{"compound": "thermal ALD of ScSi on Sc/Si-terminated ScSi(010) (axes c < a < b) from Sc(N(CH3)2)3, then SiHCl3, then H2", "system": "doses: 10 Pa for 2 s then 100 Pa for 10 s then 100 Pa for 10 s, with 5 s purges", "method": "a mean-field microkinetic model on r2SCAN+rVV10//rev-vdW-DF2 (worse than guessing on published processes)", "remark": "this model missed its lab check; the model has no silicide that is richer in Si; growth from the precursor alone may be false; the model has no sink for the precursor's carbon, so any that stays limits growth; some by-products' volatility is assumed; no growth of ScSi, with solid SiC favoured; that may be false, as this functional puts deposition too far uphill; not yet steady", "net Sc growth per cycle (400 °C) [atoms/nm²]": 0.053}